First-principles data

crystal; space group; case; functional; remark; result
TiF4···N2H4 precursor complex on the gas-phase protolysis pathway to Ti(NH2NH)F3 + HF; -; singlet; ωB97M-V//ωB97X-D3(BJ); not checked against measurements; ΔH_298 with respect to the isolated reactants -79.7 kJ mol⁻¹
gold dialuminide; Fm-3m; V_Al–O complex, O next to 3 Al, one Au atom moved from its own site to a site of Al, including the vacancy's formation, O taken from O2 gas, removed Al referred to the pure element; r2SCAN; not checked against measurements; "solution energy without ZPE correction -0.88 eV; dissolution energy including zero-point vibrational energy -0.85 eV"
reaction of the HF2⁻ anion with Si(OSiH3)2F–OSiH3 (model compound for SiO2) that cleaves the Si–O linkage in water; -; 3 further explicit waters, etchant at 1 mol/L, associative path; r²SCAN-D4/SMD//B3LYP-D4; this method missed its lab check; free energy of the product complex with respect to the isolated reactants at 25 °C 1.3 kJ mol⁻¹
amorphous mixed oxide of indium, gallium and zinc in the atomic proportions 3:2:1; -; "Zn atom (bonded to 4 O; 3.57 Å from the defect) at interstitial H (charge +1; as a hydroxyl; nearest metals In at 2.5 Å, In at 2.7 Å, In at 2.7 Å, In at 2.9 Å and Ga at 2.9 Å)"; r2SCAN; "not checked against measurements; a learned potential made the glass; without the cell's charged background, about 0.2 eV higher per unit of positive charge; with the core hole its sign may differ"; "Zn 1s binding energy shift without final-state effects, relative to the Zn average in the defect-free film 0.14 eV; defect-induced initial-state shift in the Zn 1s binding energy of the same atom 0.09 eV"
Sc- and Ta-codoped o-HfO2 (Pca2₁), Sc at 6.25% and Ta at 6.25% of the cation sublattice; -; stress-free, one quasi-random Hf28Sc2Ta2O64 cell, uniform polarization reversal with oxygen crossing the cation planes, through Pbcm; r²SCAN+rVV10; -; "volume per cation at the transition state 32.15 Å3; computed E_g (at the transition state) 4.26 eV"
ZrPd; Cmcm; r2SCAN structure, axes a < c < b; r²SCAN with spin–orbit coupling + Boltzmann transport with a constant mean free path; "not checked against measurements; the lattice has imaginary phonons at 295 K in one or more functionals"; "transverse ordinary magnetoresistance Δρ/ρ_0 (three-axis mean, B × mean free path = 100 T·nm) 1.1 %; transverse ordinary magnetoresistance Δρ/ρ_0 (three-axis mean, B × mean free path = 1000 T·nm) 34 %; orbital Δρ_∥/ρ_0 averaged over three axes at Bℓ = 100 T·nm 0.56 %; orbital Δρ_∥/ρ_0 averaged over three axes at Bℓ = 1000 T·nm 16 %"
initially bare α-Al2O3(0001), after adsorbing 5.1 HCl per nm²; -; removal of one surface atom as H2O(g), 1.37 nm² cell; rev-vdW-DF2//r²SCAN+rVV10; "not checked against measurements; an upper bound"; ΔE_rem (minimum over sites found, any ligands supplied by the surface) 2.36 eV
amorphous Si3N4 with 4.3 NH2 and 4.3 NH per 100 Å² of surface; -; "reaction N-H* + MoO2Cl2 → N-MoO2Cl* + HCl at a full inhibitor layer of 1,2,4-triazole (bound by triazole + NH2* → C2H2N3* + NH3; 3.4 per nm²), less one molecule per cell,, 1.16 nm² cell"; ωB97M-V//r²SCAN+rVV10; "not checked against measurements; its edge-sharing tetrahedra may be unusually reactive; one patch of a glass that a learned potential made; the slab has a lower form"; "transition-state energy relative to the separated reactants 0.44 eV; activation energy from the adsorbed state 2.02 eV; energy of the adsorbed products relative to the separated reactants 0.19 eV; E(separated products) − E(separated reactants) 0.48 eV"
clean Ge(001)-2×1, with its top layer of Si; -; reaction SiH3CH3(g) → SiH2CH3* + H* (dissociative adsorption) at the two atoms of one dimer (bare Si and bare Si), 2.56 nm² cell; RPBE//r²SCAN+rVV10; not checked against measurements; "adsorption energy of the reactant before it reacts (negative values mean binding) 0.09 eV; reaction energy relative to the separated reactants -1.62 eV"
wurtzite Al0.67Sc0.33N doped with Ge (12.5% of cation sites), charge-compensated by cation vacancies (4.17% of cation sites); -; stress-free, one quasi-random Al24Sc16Ge6N48 cell; r²SCAN+rVV10; this method missed its lab check; "basal-plane high-frequency permittivity ε_∞,11, 3 ∥ c 5.14; out-of-plane optical dielectric constant (parallel to c) 5.35"
one Ir-for-Si substitution 4.5 Å deep in CoSi2(111) with Si termination; -; -; BEEF-vdW on rescaled rev-vdW-DF2 geometries; "the same calculation in rev-vdW-DF2 missed its lab check on pure metals; the thin clean slab is slightly more stable with its upper planes slid"; "Ir-for-Si substitution energy vs. solid iridium and silicon 0.33 eV; segregation energy ΔE_seg referenced to a like site 6.1 Å beneath the surface (negative values favour this site) -0.03 eV"
gas-phase dissociative ionization e⁻ + SiMe2Br → SiMe2 + Br⁺ + 2 e⁻; -; -; B2GP-PLYP-D3(BJ)//ωB97X-D3(BJ); not checked against measurements; thermodynamic threshold energy at 0 K 14.82 eV
hydrolytic Si–Si cleavage by solvent water at a SiH(OH)-Si edge position of the H-passivated Si10 cage mimicking Si(100); -; 3 further explicit waters, in pure water, direct path with no adduct; r²SCAN-D4/SMD//B3LYP-D4; this method missed its lab check; "Gibbs free energy of the reactant complex relative to the separated reactants at 25 °C 7.7 kJ mol⁻¹; Gibbs energy of the first transition state relative to the separated reactants (Si-O forms, Si-Si breaks and 2 H transfers, 25 °C) 71.0 kJ/mol; G(intermediate) − G(separated reactants) at 25 °C (bond broken, new group on the center) 61.8 kJ mol⁻¹; ΔG(separated reactants → TS2) at 25 °C with 2 H transfers in TS2 56.8 kJ mol⁻¹; free energy of the product complex with respect to the isolated reactants at 25 °C -60.8 kJ mol⁻¹"
gaseous SiMe3(nBu); -; name: butyltrimethylsilane; binary-encounter-Bethe (BEB) theory on Hartree-Fock orbitals with an ωB97M-V threshold; not checked against measurements; "σ_max (total electron-impact ionization) 22.6 Å²; electron energy E_max at peak ionization cross section 72 eV"
aqueous equilibrium [Ba(H2O)9]²⁺ + C2H4O7P2⁴⁻ ⇌ [Ba(C2H4O7P2)(H2O)6]²⁻ + 3 H2O; -; ligand, in any protonation state: 1-hydroxyethane-1,1-diphosphonate; r²SCAN-D4/SMD//B3LYP-D4 with no outer waters; "the same calculation in ωB97M-V/SMD missed its lab check; the method's mean absolute error on like measurements is 8.8 log units"; base-10 logarithm of the binding constant K at 25 °C 18.1
CaRu2P2; I4/mmm; r2SCAN structure; LAK; -; "ρλ along the a axis at constant λ 21.5 ×10⁻¹⁶ Ω m²; ρ₀λ product along c (constant mean free path approximation) 14.7 ×10⁻¹⁶ Ω m²; ρ_0λ from the directionally averaged conductivity in the constant-mean-free-path approximation 18.7 ×10⁻¹⁶ Ω m²"